DFT results

With r²SCAN, we obtain for Li3BiMg2O6 in C2/m, monoclinic a field gradient Vzz (Bi) of 9.13 ×10²¹ V/m², a field gradient's asymmetry (Bi) of 0.51, a quadrupole coupling size (Bi) of 93.2 MHz, a highest NQR line (Bi) of 15.2 MHz, a field gradient Vzz (Mg) of 0.38 ×10²¹ V/m² and a field gradient's asymmetry (Mg) of 0.14.

With r2SCAN+rVV10, we obtain for CaBiO2(NO3) in Imm2 a field gradient Vzz (Ca) of 3.19 ×10²¹ V/m², a field gradient's asymmetry (Ca) of 0.27, a quadrupole coupling size (Ca) of 3.15 MHz, a highest NQR line (Ca) of 0.669 MHz, a field gradient Vzz (Bi) of 19.6 ×10²¹ V/m² and a field gradient's asymmetry (Bi) of 0.58.

With r²SCAN, we obtain for LaPd6Sn4 in P-6m2, hexagonal a field gradient Vzz (La) of -5.32 ×10²¹ V/m², a field gradient's asymmetry (La) of 0.00, a quadrupole coupling size (La) of 26.5 MHz and a highest NQR line (La) of 5.68 MHz.

Calculations on Cu6InGe in P-6m2 with r²SCAN yield a field gradient Vzz (Ge) of -2.23 ×10²¹ V/m², a field gradient's asymmetry (Ge) of 0.00, a quadrupole coupling size (Ge) of 10.6 MHz and a highest NQR line (Ge) of 1.76 MHz.

Calculations on Y2Ga2Al in Immm with r²SCAN yield a field gradient Vzz (Al) of 0.70 ×10²¹ V/m², a field gradient's asymmetry (Al) of 0.86, a quadrupole coupling size (Al) of 2.47 MHz and a highest NQR line (Al) of 0.667 MHz.

With r2SCAN+rVV10, we obtain for LiTl2Br3 in Pnma, orthorhombic a field gradient Vzz (Li) of 0.025 ×10²¹ V/m², a field gradient's asymmetry (Li) of 0.64, a quadrupole coupling size (Li) of 0.024 MHz and a highest NQR line (Li) of 0.013 MHz.

Calculations on RbK2CdF5 in Immm with r²SCAN yield a field gradient Vzz (Rb) of 3.62 ×10²¹ V/m², a field gradient's asymmetry (Rb) of 0.56, a quadrupole coupling size (Rb) of 11.7 MHz, a highest NQR line (Rb) of 6.14 MHz, a field gradient Vzz (K) of -2.15 ×10²¹ V/m² and a field gradient's asymmetry (K) of 0.43.

With r²SCAN, we obtain for ordered TlCuSe0.5S1.5 in C2, monoclinic a field gradient Vzz (Tl) of 3.34 ×10²¹ V/m², a field gradient's asymmetry (Tl) of 0.89, a field gradient Vzz (Cu) of 1.62 ×10²¹ V/m², a field gradient's asymmetry (Cu) of 0.07, a quadrupole coupling size (Cu) of 8.61 MHz and a highest NQR line (Cu) of 4.31 MHz.